DFT results

formula  space group  theory  result
Sr2AgCuBiAs  Cm  r²SCAN  avg. distance from As to its 3 NNs 2.545 angstrom; avg. distance from Bi to its 3 NNs 2.770 angstrom
AgAuAs2O4  Pm  r2SCAN+D3(BJ)  avg. distance from As to its 3 NNs 1.790 angstrom
arsenic(III) selenide  C2/m  HSE06+D3  avg. distance from As to its 3 NNs 2.493 angstrom